Simulation summary

DFT-r2SCAN gives KCu3Se2 in P-3m1 (on the lattice of RbCu3Se2) (remark: doubtful: two programs disagree under PBEsol) a K-site bond length averaged over the 6 nearest neighbours of 3.465 Å.